DFT results

Measurements on bulk YGe (Cmcm) find a band gap of 0 eV (metallic, no gap). The (100) facet of YGe in Pnma (15.8 Å slab) was studied in HSEsol, where its theoretical band gap equals 0.00 eV.